- β-Si₃N₄(0001) terminated with 6.0 NH₂ and 6.0 NH groups per nm², reaction N-H* + Ga(NMe2)3 → N-Ga(NMe2)2* + HNMe2 (first ligand exchange), periodic cell with a 1.50 nm² cross section: HSE06-D3(BJ)//r2SCAN+rVV10 (remark: not checked against measurements) E(pre-reaction complex) − E(surface) − E(gas-phase reactant) -1.22 eV, overall reaction energy ΔE (isolated reactants → isolated products) -0.53 eV, reaction energy at the best site found, after byproduct desorption and relative to the separated reactants -0.89 eV, E(adsorbed products before desorption) − E(separated reactants) -1.66 eV, energy required to desorb the gaseous product 1.13 eV
- antiferrodistortive strontium titanate, substitutional gold on the titanium site (AuTi), μ_tot(q = -1) = 0 μB, μ_tot(q = -2) = 1 μB: DFT-HSE06 (remark: one charge is never the lowest (negative U); depends on the cell's size; may include a distortion of the host itself) (−/2−) defect level above the top of the valence band 2.51 eV, (−/2−) defect level below the bottom of the conduction band 0.84 eV
- C-type (bixbyite) Y₂O₃(111) without adsorbates, F atom (in F5Mo; bonded to Mo; F-Mo 1.84 Å; one of 3 alike) of reacted MoF6 (split into F5Mo (on O and Y) and F (on Y)), adsorption density 0.52 nm⁻²: PBEsol ΔSCF on r2SCAN+rVV10 geometries (remark: not checked against measurements; other products may be lower; less sure, as electrons probably drifted into a level that the hole pulls down) F 1s core-level shift (CLS) from the line of F bound to Mo in gas-phase MoF₆ -2.94 eV
- CH₃CH(CH₃)OH* → CH₃CH(CH₃)O* + H* step on rhodium(111) carrying 2.5 preadsorbed N,N'-dimethylacetamidinate (Me-amd) ligands per nm², 1.57 nm² cell, Me-amd: N,N'-dimethylacetamidinate: rev-vdW-DF2 (remark: this method missed its lab check on clean surfaces' barriers; any barrier to entering the layer is left out) transition-state energy referenced to the vapor-phase reactant -0.13 eV
- reaction Ti(CH3)(Cp)* → Ti(CH3)* + (Cp)* on Si/Ti-terminated C54-TiSi2(131) (axes a < b < c): harmonic transition-state theory on RPBE//rev-vdW-DF2 (remark: the saddle has no imaginary mode on a rigid slab; the surface itself rearranges; the barrier may be too low, as DFT didn't follow the whole path; a much lower path may exist; DFT didn't follow the whole path) log10 k_fwd (s⁻¹) at 200 °C -8.5, log10 k_fwd (s⁻¹) at 300 °C -4.8, log10 k_fwd (s⁻¹) at 400 °C -2.2, base-10 logarithm of the per-site reverse rate constant in s⁻¹ at 300 °C and unit coverages 2.9
- SiH₃(ads) → SiH₂(ads) + H(ads) over Si-precovered (14.4 per nm²) Ru/Si-terminated RuSi(110) of the CsCl type, simulation cell of 0.97 nm² in the surface plane: rev-vdW-DF2 (remark: this method missed its lab check on clean surfaces' barriers; the barrier may be too high, as the path starts above the reactants' lowest state) coverage-induced shift of the transition-state energy from its clean-surface value, both relative to the gas phase 1.17 eV
- single K adatom on suspended single-layer 1H-MoS₂ in which one vertical S pair is replaced by O, adsorbed state, relaxed: r2SCAN+rVV10 (remark: this method missed its lab check) distance of the atom from the monolayer mid-plane 3.59 Å
- reaction HfCp(NH)Cl2* → HfCpCl2* + NH* on Hf/N-terminated HfN(100): harmonic transition-state theory on r2SCAN+rVV10//rev-vdW-DF2 (remark: the same calculation in rev-vdW-DF2 missed its lab check on barriers) log10 k_fwd (s⁻¹) at 200 °C -4.4, log10 k_fwd (s⁻¹) at 300 °C -1.4, log10 k_fwd (s⁻¹) at 400 °C 0.7, base-10 logarithm of the per-site reverse rate constant in s⁻¹ at 300 °C and unit coverages 9.3
- 4H-silicon carbide (space group P6₃mc, No. 186), substitutional beryllium on the silicon site neighboring substitutional magnesium on the silicon site (BeSi–MgSi), 4H polytype, charge 0, spin 1, on the hexagonal site of Si and the hexagonal site of Si, about C1 symmetry, nucleus: Mg with 4 C at 2.13 to 2.16 Å, part of the defect, 2.13 Å from the atom with the most spin: DFT-HSE06 (remark: may be spin-contaminated; the isotropic part lacks core polarization) ²⁵Mg Fermi contact term a_iso 11.6 MHz, anisotropic ²⁵Mg hyperfine coupling constant b (A∥ = a + 2b) 0.65 MHz
- SF₆(ads) on surface-fluorinated wurtzite-structure ZnO(101̄0) with 11.9 F per 100 Å², intact molecule, surface coverage 0.75 nm^-2: ωB97M-V//r2SCAN+rVV10 (remark: not checked against measurements; the surface is metastable, as it has a lower form) adsorption energy (negative if bound) -0.32 eV
- ordered Ga₀.₂₅Al₀.₇₅P (space group P4̄3m, No. 215), substitutional gold on the aluminum site (AuAl), ordered phase of the alloy: DFT-r2SCAN (remark: this charge state isn't settled) closest gold–phosphorus distance, charge state 0 2.41 Å, magnitude of the Au displacement from its lattice site for defect charge 0 0.11 Å
- zinc-blende gallium phosphide (space group F4̄3m, No. 216), substitutional cadmium on the gallium site neighboring a phosphorus vacancy defect (CdGa–VP), defect charge of 0: DFT-r2SCAN (remark: such values missed their lab check, which had only other elements; one k-point can split like atoms by about 0.3 eV) mean initial-state Ga 2p binding energy shift of 2 atoms at 4.2 Å from the defect centre, relative to the pristine crystal -0.23 eV, mean initial-state P 2p binding energy shift of 2 atoms at 4.4 Å from the defect centre, relative to the pristine crystal 0.16 eV, P 2p E_B(defective) − E_B(pristine) in the initial-state picture for an atom 4.5 Å from the defect centre 0.20 eV
- clean W(110) surface, Co atom (in C11H10Co2O5; bonded to 4 C and Co, and to 2 W of the surface) of the adsorbed product of the step CCTBA → CO* + C11H10Co2O5* (CCTBA dissociates at its Co-C bond), adsorption density 0.88 nm⁻²: PBEsol ΔSCF on r2SCAN+rVV10 geometries (remark: not checked against measurements; the product may have lower forms; less sure for a transition metal in a compound) core-level Co 2p3/2 binding-energy shift (relative to Co bonded to 5 C and Co in gaseous CCTBA, after adding the adsorbate-free surface's work function) -2.99 eV
- amorphous In-Ga-Zn oxide (In:Ga:Zn = 10:1:1), H atom (neighbours In at 1.80 Å (which has 4 O), In at 2.12 Å (5 O); nearest O at 2.27 and 2.66 Å) at an O vacancy with one H 3.1 Å away (charge -1; as H on metal; the missing O was bonded to 4 In; the metals nearest to the vacant site are In at 1.7 Å, In at 1.9 Å, In at 2.2 Å, In at 3.1 Å and In at 3.7 Å): HSE06 on r2SCAN geometries (remark: such values missed their lab check, which had only other elements; a learned potential made the glass; it may ionize in a larger cell; metals trap two of the electrons, and in HSE06 such forms are almost never as stable as charge +1) ²H C_Q 0.066 MHz, η_Q 0.09
- ZrC (space group Fm-3m), Rh on Zr's site: DFT-r2SCAN (remark: not checked against measurements) solution energy of Rh relative to bulk Rh and bulk Zr 4.62 eV
- amorphous InGaZnO4 (cooled at 3 K/ps), mean spectrum of 8 random O atoms, defect-free, quenched sample 8, 1 eV broadening, energy scale calibrated to ZnO's measured peak: r2SCAN with half a core hole (remark: not checked against measurements; a learned potential made the glass) σ_peak (O K-edge absorption, 1st of 2 peaks) 0.99 Mb, maximum cross-section σ_max of O K-edge absorption peak 2 of 2 0.90 Mb